Computed values

According to r²SCAN+rVV10, a surface O atom (bonded to Si, and to Zr of the adsorbate; 0.4 Å below the adsorbate-free surface's top heavy atom) beside reacted Zr(NEtMe)4 (split into C9H24N3Zr (on O and Si) and C3H8N (on Si)) on dried amorphous SiO2, with strained, exposed Si and 1.4 free OH per nm² (coverage 0.69 per nm²) (remark: one small patch, and a learned potential made the glass; the surface is metastable, as it has a lower form; other products may be lower) has a bond length d(O-Si) of 1.60 Å and a bond length between surface O and adsorbate Zr of 2.05 Å.